First-principles data

We ran vdW-DF2 on monoclinic MgZrO₃ (magnesium zirconium trioxide) (space group Cm) and found that its average electron effective mass is 1.55 m_0.